Simulation summary

Compound & Method & Remark & Index of refraction (n) for 633 nm light \\
\hline
melt-quenched amorphous SnO$_2$-ZnO (molar ratio 63:37) & r2SCAN with HSE06's shift & a learned potential made the glass & 2.071 \\
melt-quenched amorphous Si$_{62}$C$_{38}$ (2.555 g/cm3) & r2SCAN with HSE06's shift & a learned potential made the glass; this method failed a lab check: refractive index & 3.352 \\